Simulation summary

Compound & System & Theory & Remark & Result \\
\hline
amorphous 1:2:1 indium-gallium-zinc oxide & O atom (neighbours Ga at 1.84 Å (which has 5 O), Zn at 1.96 Å (4 O), In at 2.10 Å (5 O); 2.51 Å from the defect) at an O vacancy holding one H (charge -1; as H on metal; the missing O was bonded to 3 Ga; nearest metals In at 1.6 Å, Zn at 1.7 Å, In at 2.6 Å, Ga at 2.7 Å and Zn at 3.9 Å) & HSE06 on r2SCAN geometries & such values missed their lab check; a learned potential made the glass; metals trap two of the electrons, and in HSE06 such forms are almost never as stable as charge +1; the sign means little, as η is near 1 & ¹⁷O quadrupolar coupling constant C_Q 2.93 MHz; EFG asymmetry parameter η 0.93 \\
(-111)-oriented β-ZrF$_4$ surface & reaction Zr* + 4 F* + 2 CH4(g) → Zr vacancy + ZrF2(CH3)2(g) + 2 HF(g) at a top Zr atom (originally bonded to 6 F), A = 1.80 nm² per surface cell & HSE06-D3(BJ)//r2SCAN+rVV10 & r2SCAN+rVV10 missed its lab check on which materials etch & total reaction energy per atom removed 7.04 eV \\
(0001) surface of β-Si$_3$N$_4$ with NH$_2$ and NH coverages of 6.0 and 6.0 nm⁻² & C atom (in C2H9N2Si; bonded to 3 H and N; one of 2 alike) of the adsorbed product of the step N-SiH(NMe2)2* + NH3 → N-SiH(NH2)(NMe2)* + HNMe2 (earlier: SiH(NMe2)3 binds at N-H and loses NMe2 as HNMe2), coverage 0.67 × 10¹⁴ cm⁻² & r2SCAN on r2SCAN+rVV10 geometries & the product may have lower forms & Bader effective charge of carbon in the ground state 0.41 e; final-state partial charge on C from Bader analysis, including the charge of the core hole -0.75 e; gain in QTAIM electron population of the adsorbate due to the core hole (exaggerates the charge transfer) 0.08 \\
wurtzite AlN with Ca on 8.33% of the cation sites and Si on 8.33% of the cation sites & stress-free, one quasi-random Al40Ca4Si4N48 cell, lowest unconstrained path found for polarization reversal in 48 formula units & r2SCAN+rVV10 & - & volume per cation at the transition state 21.84 Å3; saddle-point c/a ratio 1.613; computed band gap (at the transition state) 3.36 eV \\